Simulation summary

Crystal & Symmetry & Case & Method & Remark & Formation energy E_f [eV] \\
\hline
GaAlAs2 & Cm & neutral As vacancy (site 2 of 6), 36-atom cell, from the pure elements & MACE-MPA-0 (machine-learned potential) & - & 3.33 \\
CsIO3 & R3m & neutral O vacancy, 35-atom cell, from the pure elements & PBE & doubtful: it includes the strain energy of another functional's geometry & 0.85 \\